Calculated properties

CH2OH adsorbed on Mo(110) precovered with 1.7 PhEt per nm², 1.75 nm² cell, PhEt: ethylbenzene by optB88-vdW//rev-vdW-DF2 (remark: the same calculation in rev-vdW-DF2 missed its lab check on clean surfaces; the search may have missed a lower arrangement of the layer) => ΔE_form with CH4, H2O and H2 gases as the energy reference 0.61 eV
CH3N(CH2)CHC(CH2)O* on Cu(111) by RPBE//rev-vdW-DF2 (remark: the same calculation in rev-vdW-DF2 missed its lab check) => reaction energy of formation from gaseous CH4, H2O, NH3 and H2 8.79 eV
cyclo-C(CH2CH3)CH2CH2CHCH_ads at the Ni(111) surface by optB88-vdW//rev-vdW-DF2 (remark: the same calculation in rev-vdW-DF2 missed its lab check) => ΔE_form (ref. CH4(g) and H2(g)) 5.06 eV
adsorbed W(CH3)2 on Si-terminated tetragonal WSi2(112) by optB88-vdW//rev-vdW-DF2 (remark: the same calculation in rev-vdW-DF2 missed its lab check; some starts fell apart, so it may be short-lived) => formation energy (reference species: W(s), CH4(g), H2(g)) 1.14 eV
interstitial H2O (molecular or as 2 OH) in a-In-Ga-Zn-O with In:Ga:Zn = 10:1:1, at a site beside a void where it rests at charge 0 as two hydroxyls, with O bonded to In at 2.26 Å, In at 2.32 Å, In at 2.33 Å, and O bonded to In at 2.15 Å, In at 2.18 Å, Fermi level at the conduction band minimum, against water vapour by HISS (remark: a learned potential made the glass; not checked against measurements, and a related check on crystals missed; without dispersion; one site in one model) => formation energy of the defect in the 0 charge state -1.40 eV
Co(cyclo[CCHCHCHCH])(CO)2 adsorbed on Co/Si-terminated CoSi(100) by rev-vdW-DF2 (remark: this method missed its lab check; some starts fell apart, so it may be short-lived) => E_f (vs. Co(s), CH4(g), H2O(g), H2(g)) 7.51 eV
interstitial F in amorphous In-Zn-O with an In/Zn atomic ratio of 5/1, fluoride site in the -1 state, F bound to 3 In (2.18, 2.21, 2.23 Å), EF at the CB edge, vs. ½F2 by HISS (remark: a learned potential made the glass; not checked against measurements; one site in one model) => formation energy of the defect in the -1 charge state -3.80 eV
NH2NH on Cp-precovered Ru(0001) (1.3 Cp/nm²), slab area 1.59 × 10⁻¹⁴ cm² per cell by r²SCAN+rVV10//rev-vdW-DF2 (remark: the same calculation in rev-vdW-DF2 missed its lab check on clean surfaces) => ΔE_form (ref. NH3(g) and H2(g)) 0.31 eV